DFT results

BiSbI4Cl2 (Cm)
functional: r2SCAN+D4
density ρ: 4.67 g/cm^3
energy above the lowest-energy combination of other phases: 43 meV/atom

ErPt2B2C (I4/mmm)
functional: DFT (PBEsol)
logarithmic average phonon frequency ω_log: 15.1 meV
London magnetic penetration depth of the defect-free crystal: 58 nm
ξ0 (clean limit): 17 nm
superconducting gap anisotropy on the Fermi surface: 45 %
λ × mean-squared phonon energy: 1548 meV²

CdGeO3 ilmenite
functional: r2SCAN meta-GGA
density ρ: 6.83 g/cm^3
energy above the lowest-energy combination of other phases: 12 meV/atom
crystal binding energy relative to isolated atoms: 4.33 eV atom⁻¹
experimental value: CdGeO3 (diopside type, C2/c): density 5.7 g/cm³ (direct density measurement)

ZrC (Fm-3m)
functional: a learned potential, quasi-harmonic to first order, on a structure that the potential relaxed and DFT didn't
αc (300 K, MLIP): 5.3 ppm/°C
experimental value: linear thermal expansion coefficient 6.73 10⁻⁶/K (B1)

RaPoO3 (R3c)
functional: HSE06 hybrid DFT
magnetization M: 0.00 Bohr magnetons per atom

BiSbS2I2 (Pm)
functional: r2SCAN meta-GGA
formation energy per atom: -0.39 eV atom⁻¹

LaNi2Ge (R-3m)
functional: r2SCAN meta-GGA
energy above the lowest-energy combination of other phases: 27 meV/atom
DOS at EF: 0.61 per eV per atom

BeWN2 (R3m)
functional: B3LYP
magnetization M: 0.00 Bohr magnetons per atom

NaDyTi2O6 (P21/m)
functional: r2SCAN meta-GGA
electronic dielectric constant: 5.68
min. optical phonon freq. (Γ point): -110 1/cm
ω_max(Γ) with LO–TO splitting: 812 1/cm

RaSn3 (P63/mmc)
functional: r2SCAN meta-GGA
energy above the lowest-energy combination of other phases: 28 meV/atom
DOS at EF: 0.44 per eV per atom

AgHg2AsO4 (Pbam)
functional: r2SCAN meta-GGA
density ρ: 8.09 g/cm^3
energy above the lowest-energy combination of other phases: -30 meV/atom
crystal binding energy relative to isolated atoms: 3.08 eV atom⁻¹

SrGaAlO4 (P21)
functional: r2SCAN meta-GGA
formation energy per atom: -2.88 eV atom⁻¹